Calculated properties

The reaction O-H* + Ru(EtCp)2 → O-Ru(EtCp)* + EtCpH (Ru(EtCp)2 = bis(ethylcyclopentadienyl)ruthenium) at a full inhibitor layer of benzotriazole (bound by benzotriazole + OH* → C6H4N3* + H2O; 2.1 per nm²) on OH-terminated amorphous SiO2 (4.1 OH nm⁻²) (1.45 nm² supercell) was studied in optB88-vdW//r2SCAN+rVV10 (remark: not checked against measurements; one patch of a glass that a learned potential made; the separated products may be too high; the slab has a lower form), where its reaction energy including product desorption, relative to the separated reactants equals 1.38 eV.

Within HSE06, vacant O site in amorphous In–Ga–Zn oxide (In:Ga:Zn = 2:1:2) (S1 (161-atom structural model)) (remark: a learned potential made the glass; not checked against measurements; the RPA puts such levels lower in energy) is found to have a +2/0 transition level depth below the conduction band edge, from the global-minimum site of each charge state of -0.48 eV.

the gas-phase dissociation NiCl2(NMe3)⁻ → NiCl(NMe3) + Cl⁻ was studied in ωB97M-V//ωB97X-D3(BJ) (remark: not checked against measurements; an electronic state is unsure), where its ΔE_diss(0 K) equals 1.73 eV.

the insertion channel of the gas-phase SiCl2 + SiH2Cl2 reaction leading to SiHCl2SiHCl2 was studied in ωB97X-D3(BJ), where its d(Si-H) for the reacting bond of reactant 1 equals 1.47 Å, its MBO of the reacting Si–H bond in reactant 1 equals 0.94 and its Hirshfeld partial charge on the Si atom of the first reactant equals 0.35 e.

The reaction [C2H5O]* + Mo(NtBu)2(NMe2)2 → NMe2* + [C2H5O]Mo(NtBu)2(NMe2) (Mo(NtBu)2(NMe2)2 = bis(tert-butylimido)bis(dimethylamido)molybdenum) at a full inhibitor layer of ethanol (bound by EtOH → C2H5O* + ½ H2; 6.7 per nm²) on W(110) (clean surface) (1.48 nm² supercell) was studied in r2SCAN+rVV10 (remark: not checked against measurements; the separated products may be too high), where its reaction energy including product desorption, relative to the separated reactants equals 0.93 eV.

a supported Ag_4 cluster on 1L HfS2 (1T polytype) (most stable structure located, not reacted with the substrate) was studied in rev-vdW-DF2 (remark: the same calculation in r2SCAN+rVV10 missed its lab check), where its energy per atom to break the cluster up completely into isolated adatoms on the surface equals 0.39 eV, its energy required to detach a single atom from the cluster onto the bare surface as an isolated adatom equals 0.41 eV, its excess energy per atom relative to the bulk metal equals 1.06 eV, its per-atom atomisation energy of the adsorbed cluster into gas-phase atoms, leaving the clean slab equals 1.70 eV and its E_2 + E_2 − E_N (adsorbed clusters, N the total number of atoms) equals 1.58 eV.

Within PBE0-D3(BJ)/SMD//B3LYP-D4, the aqueous reaction HF + H8O6Si4 (SMILES O[Si]1(O)O[SiH2]O[SiH2]O[SiH2]O1) → SiF(OH)2(OSiH2OSiH2OSiH2OH) (undissociated species, c = 1 mol/L, pure H2O as implicit solvent only) (remark: checked against only a few measurements; the continuum hydrates HF too weakly) is found to have a ΔG_rxn at 25 °C of -5.5 kJ/mol.

Within transition-state theory on optB88-vdW//r2SCAN+rVV10 (no better than guessing on published processes), the initial uptake of tricarbonyl(2,3-dimethylbutadiene)ruthenium after the inhibitor acetic acid (100 Pa; a layer with a one-molecule gap in each cell wherever it stays) on bare Ru(0001) versus amorphous Si3N4 with 4.3 NH2 and 4.3 NH per nm² (precursor at 10 Pa) (remark: r2SCAN+rVV10 missed its lab check on sticking probabilities; first steps on ideal surfaces, not a film's selectivity; one patch of a glass that a learned potential made; the slab has a lower form; this approach missed its lab check on selectivity; uptake on Ru(0001) is rough; uptake on Si3N4 is rough) is found to have an orders of magnitude by which uptake on Ru(0001) is faster than on Si3N4 at 150 °C of -8.9, an orders of magnitude by which uptake on Ru(0001) is faster than on Si3N4 at 250 °C of -7.7 and an orders of magnitude by which uptake on Ru(0001) is faster than on Si3N4 at 350 °C of -6.8.